Calculated properties

r²SCAN+SOC predicts that a (11-20) slab of francium ruthenium fluoride (FrRuF6) [R-3m, No. 166] (4.1 Å film) has a CBM depth below vacuum of 5.76 eV.

DFT-PBEsol predicts that the (100) stannite-type Cu2GeHgS4 surface (5.5 Å film) has an IP of 5.60 eV.

r²SCAN+D3(BJ) gives a neutral Ag interstitial in NaAg2SbBr6 [R3] (30-atom cell) a cell spin magnetic moment of 1 μB and a largest local magnetic moment (spin contribution) of 0.237 μB.

N12 gives a two-dimensional crystal of ordered W0.6Mo0.4S2 [Cm, No. 8] (1 layer) (remark: doubtful: it includes the strain energy of another functional's geometry) an E_form of -0.87 eV/atom.

r²SCAN+SOC predicts that a neutral Hf-on-Pd antisite (site 2 of 5) in HfPd14Ag [P4/mmm] (32-atom cell, from the pure elements) (remark: doubtful: it includes the strain energy of another functional's geometry) has a defect formation energy of -3.21 eV.

DFT (LDA) gives the (11-20) HInKSb surface [R3m, No. 160] (13.6 Å film) an IP of 4.13 eV.

BLYP gives neutral Li at an interstitial site in ordered Ge0.2Si0.8C [C2, No. 5] (40-atom cell) a calculated max. energy gap near EF of 0.810 eV and a calculated occupied-unoccupied gap of 0.000 eV.

In the lab, ZnS (phase not stated) shows a band gap of 3.54 eV (300 K, direct). B1WC predicts that zinc sulphide [P3m1, No. 156] has a calculated max. energy gap near EF of 3.264 eV and a calculated occupied-unoccupied gap of 3.264 eV.